According to r²SCAN, intermetallic Ti₂CuZn [Fm3̄m, no. 225] has an occupation n_3d per Ti atom of 3.1, a titanium 3d band centre (filled states only, Fermi level at zero) of -1.69 eV, an occupation n_3d per Cu atom of 9.6, a copper 3d band centre (filled states only, Fermi level at zero) of -3.47 eV, an occupation n_3d per Zn atom of 9.9 and a zinc 3d band centre (filled states only, Fermi level at zero) of -7.44 eV. According to r²SCAN, Co₂CaB₂N [I4/mmm, no. 139] has a real part of the dielectric function at 633 nm of -0.88 and an imaginary relative permittivity (2nk) at 633 nm of 21.